Calculated properties

compound  space group  case  method  remark  result  expt.
TiVSi4  Amm2  (010) surface, 6.9 Å film  DFT-PBEsol  -  density of states within about 0.2 eV of the Fermi level 0.501 states/eV per atom  -
FeCo2Pt  Pmmm  (110) surface, 4.2 Å film  DFT-PBE  -  work function 4.85 eV  -
Ir2P  Fm-3m  substitutional C impurity at the P site (C_P), 1 in 8  DFT-PBEsol  doubtful: it includes the strain energy of another functional's geometry  substitution energy 4.27 eV  -
rhombohedral BiFeO3  -  -  DFT-r2SCAN  -  largest spin moment on one atom 3.746 μB  ordered moment 3.8 μB (for Fe, approximate)